Computed values

Q: What does r2SCAN meta-GGA give for the Al_Y-N_O complex in C-type yttrium oxide (charge +4, C1 symmetry, local vibrational mode: the 4th highest of 6, mainly a stretch of O-Al) (remark: its lab check passed, but had no case like this)?
A: The harmonic wavenumber is 737 cm-1 and the harmonic wavenumber (¹⁸O in place of ¹⁶O at an O 1.75 Å from the defect's Al) is 710 cm-1.

Q: What does r2SCAN meta-GGA give for diffusion of interstitial vanadium in rhodium silicide in Pnma (lattice constants ordered as b < a < c) (remark: not checked against measurements)?
A: The migration barrier (along [010]) is 0.68 eV, the migration barrier (within the (100) plane) is 0.84 eV, the migration barrier (in all three dimensions) is 1.13 eV and the solution energy at the highest saddle (against bulk V) is 3.65 eV.

Task: estimate the HISS result for a Ge dangling bond back-bonded to three Ge atoms near the HfO2/Ge(001) interface (0.6 Å into the Ge from interface 1, the upper (001) face of Ge against HfO2, total charge 0, reaction: Ge-H → H in one of that atom's back bonds) (remark: one path at one site in one model; the bonds that change differ from those named; not checked against measurements).
Answer: energy of the transition state relative to the neutral passivated site alone 0.74 eV and energy of the final state relative to the neutral passivated site alone 0.53 eV

Task: estimate the HSE06 on r2SCAN geometries result for an O atom (bonded to 3 In; 3.75 Å from the defect) at interstitial H (charge -1; as a hydroxyl; nearest metals Zn at 2.4 Å, Zn at 2.5 Å, Zn at 2.5 Å, Zn at 2.5 Å and In at 3.1 Å) in indium zinc oxide (amorphous, 1 In per 2 Zn) (remark: such values missed their lab check; a learned potential made the glass; it may ionize in a larger cell; metals trap two of the electrons, and in HSE06 such forms are almost never as stable as charge +1; includes a lasting rearrangement of the glass).
Answer: quadrupole coupling C_Q of ¹⁷O 3.52 MHz